Computed values

r2SCAN on r2SCAN+rVV10 geometries run on gaseous titanium tetraiodide (TiI4), Ti atom (bonded to 4 I), isolated molecular species finished: Bader charge of Ti (ground state) = 1.62 e, Bader charge of Ti (with the core hole, counting its charge) = 1.28 e
r2SCAN-D4/SMD//B3LYP-D4 with no outer waters run on [Zn(H₂O)₆]²⁺(aq) + C₆H₅N₃(aq) ⇌ [Zn(C₆H₅N₃)(H₂O)₅]²⁺(aq) + H₂O, ligand, in any protonation state: benzotriazole (remark: the same calculation in ωB97M-V/SMD missed its lab check; the method's mean absolute error on like measurements is 8.8 log units) finished: log10 of the binding constant at 25 °C = -0.4
HSE run on GaN, interstitial Ar atom finished: distance from the Ar atom to its nearest neighbour, Ga (charge +2) = 2.31 Å, distance from the Ar atom to its nearest neighbour, N (charge +1) = 2.12 Å, distance from the Ar atom to its nearest neighbour, Ga (charge 0) = 2.14 Å
r2SCAN with semicore states run on amorphous InGaZnO4 (cooled at 3 K/ps), O atom (bonded to 2 In and 1 Zn at 1.90 to 2.13 Å), defect-free, quenched sample 1 (remark: such values missed their lab check; a learned potential made the glass) finished: quadrupole coupling C_Q of ¹⁷O = 6.13 MHz